First-principles data

Q: What does r2SCAN give for Heusler Co2SnTi?
A: The compression modulus is 172 GPa.